Simulation summary

C4H8Cl4O2Te (space group Cmcm) / r2SCAN+rVV10 / energy above hull: 178 meV/atom / cohesive energy: 3.79 eV/atom / density: 2.40 g/cm³ / formation energy with spin-orbit coupling: -0.470 eV/atom